rev-vdW-DF2 gives Mo(PF2)(PF3)3(a) → Mo(PF2)(PF3)2(a) + PF3(a) on the molybdenum (110) surface (remark: this method missed its lab check; no saddle, as the path falls straight to the products) an activation energy along the proposed path, from the adsorbed reactant of 0.27 eV.